MgAgAs-type YAuPb
functional: PBE, from the Fermi surface
mean plasma frequency: 0.61 eV

Ti3Re3Si2P in P-62m
functional: DFT-PBE
D_calc: 10.20 g cm⁻³
decomposition energy (negative if stable): -18 meV atom⁻¹
cohesion energy: 6.55 eV per atom
D(EF): 0.27 per eV per atom

BaPd2Cd2 in No. 139
functional: DFT-r2SCAN
width of the spectral range with hyperbolic behavior: 0.00 eV
chroma √(a*² + b*²): 4
perceptual lightness L*: 79
a* (CIE 1976 L*a*b*): -3
b* color value (+ yellow, − blue): 3
smallest eigenvalue of the plasma frequency tensor: 3.48 eV

LiGaAl in Cmcm, wavelength: 250, thickness: 10
functional: PBE, for the best-conducting or the mean polarisation
lowest plasmon excitation energy (polarization-averaged or polarized along the best-conducting direction): 13.40 eV

SrCuI3 in I-4m2
functional: DFT-HSE06
net magnetization: 0.00 μB per atom

Sn4SbAsTe4 in No. 166
functional: DFT-r2SCAN
heat of formation: -0.16 eV per atom

CaLaMg2 in No. 225
functional: DFT-PBEsol
heat of formation: -0.09 eV per atom

RbTl2(IO3)2I in No. 8
functional: DFT-r2SCAN
average volume per atom: 23.2 Å³/atom

NaCrFeAs2 in No. 119
functional: DFT-r2SCAN
maximum local moment m_max: 3.07 μ_B
saturation magnetization: 0.00 T
absolute value of the spin polarization at EF: 0.0 %
lowest energy among non-FM spin configurations, referenced to FM: -133 meV per magnetic atom

Li2HgSe2 in C2/m
functional: DFT-HSE06
theoretical energy band gap: 2.52 eV

HfVInC in P-6m2
functional: DFT-r2SCAN
D_calc: 9.52 g cm⁻³
decomposition energy (negative if stable): 76 meV atom⁻¹
cohesion energy: 5.82 eV per atom
D(EF): 0.33 per eV per atom

ZrMoP in No. 189
functional: r2SCAN, quasi-harmonic to first order
mean linear thermal expansion coefficient at 300 K from r2SCAN: 6.8 10⁻⁶/K
r2SCAN average linear TEC in the range 300–1000 K: 7.4 10⁻⁶/K
mode-averaged Grüneisen parameter at 300 K calculated with the r²SCAN functional: 1.77

P4O7S in No. 1
functional: r2SCAN+rVV10
net magnetization: 0.00 μB per atom

K2Pd3Bi3 in No. 187, without spin polarization
functional: r2SCAN+rVV10
D_calc: 7.20 g cm⁻³
cohesion energy: 3.19 eV per atom
D(EF): 0.427 per eV per atom

LiScP2O7 in P21
functional: DFT-r2SCAN
electronic dielectric permittivity εel (r2SCAN meta-GGA): 2.67

Hf2Nb5Pt in No. 123
functional: DFT-r2SCAN
average volume per atom: 18.4 Å³/atom

K3CuO in No. 221
functional: DFT-r2SCAN
D_calc: 2.24 g cm⁻³
decomposition energy (negative if stable): 255 meV atom⁻¹
cohesion energy: 2.32 eV per atom

CdInBr3 in No. 221, gap: HSE06, wavelength: 589, thickness: 500
functional: r2SCAN with independent particles and HSE06's gap, at 589 nm
refractive index at 589 nm (for photon energies below the direct gap): 2.21
birefringence at 589 nm (if below the direct band gap): 0.000

Sr3Al2Ge2 in No. 71
functional: DFT-r2SCAN
ρ(300 K): 64.4 micro-ohm cm

YRh2Si2 in No. 139, element: Rh
functional: r2SCAN, with a core hole
mean Rh 3d5/2 BE (with core hole): 307.63 eV
maximum Rh 3d5/2 BE difference between sites: 0.00 eV

MgPd5Se in No. 123
functional: DFT-r2SCAN
net magnetization: 0.00 μB per atom

RbHClF in Pmn21
functional: DFT-r2SCAN
remark: without LO-TO splitting
highest Γ-point phonon frequency: 2758 cm-1

Y3GaC in Pm-3m
functional: HSE06 with spin-orbit coupling
bandgap calculated using HSE06 with SOC: 0.00 eV
topological bandgap Eg,topo (HSE06): 0.00 eV

LiLaAl2 in Fm-3m
functional: DFT-r2SCAN
net magnetization: 0.00 μB per atom